With DFT-PBEsol, we obtain for BaEuH₂Cl₂ in No. 74 a mean interatomic distance between barium and its 4 nearest neighbouring atoms of 2.624 Å.